Simulation summary

ωB97M-V/SMD//B3LYP-D4 with no outer waters gives aqueous-phase [Ru(NH3)3(H2O)3]2+ (singlet state, octahedral geometry) a Wiberg bond order from Ru to ammonia of 0.43 and a Wiberg bond order from Ru to water of 0.23.